{"formula": "gaseous Sn(dmamp)", "case": "name: (1-dimethylamino-2-methyl-2-propoxo)tin", "xc": "G0W0@ωB97X-D3(BJ)//ωB97X-D3(BJ)", "remark": "not checked against measurements", "binding energy of occupied level 1 (counted from the highest, with levels of like energy grouped) [eV]": 5.6, "binding energy of occupied level 2 (counted from the highest, with levels of like energy grouped) [eV]": 8.7, "binding energy of occupied level 3 (counted from the highest, with levels of like energy grouped) [eV]": 9.1, "binding energy of occupied level 4 (counted from the highest, with levels of like energy grouped) [eV]": 9.2, "binding energy of occupied level 5 (counted from the highest, with levels of like energy grouped) [eV]": 9.5, "binding energy of occupied level 6 (counted from the highest, with levels of like energy grouped) [eV]": 10.0}